Simulation summary

According to DFT-HSE06, orthorhombic PbSrHf2O6 in Pmm2 has a theoretical band gap of 4.63 eV. According to r2SCAN+D3(BJ), rhombohedral HfVCSi in R3m has a magnetic moment per atom of 0.22 μB per atom. At the DFT-PBE level, orthorhombic PbCo2CO in Fmmm (same cell size and shape as BaCo2CO) shows a near-Fermi-level density of states (DOS, window half-width ≈ 0.2 eV) of 0.519 states/eV per atom, a spin polarisation in the vicinity of the Fermi level of -2.40 % and a maximum atom-resolved spin moment of 0.153 μB. According to rVV10, rhombohedral PbSiCTe in R3m has a lowest zone-center optical phonon frequency (negative if imaginary) of 52.84 1/cm. According to DFT-r2SCAN, trigonal GeSi2 in P3m1 (+2% axial strain in the [0001] direction) has a hole eff. mass (directional harmonic avg.) of 0.176 m₀, an energy difference ΔE with respect to the unstrained lattice of 4.655 meV atom⁻¹ and a longitudinal stress in uniaxial tension (+) or compression (−) of 3.546 GPa. According to DFT-PBEsol, SbAsNb2O8 in P1 has a theoretical band gap of 1.77 eV. At the RPBE level, La5Sn3 in P63/mcm (remark: doubtful: it includes the strain energy of another functional's geometry) shows a heat of formation of -0.69 eV/atom. At the PBE+D3(BJ) level, orthorhombic Zr3NbSe8 in Pmm2 shows a V/N of 24.4 Å³/atom.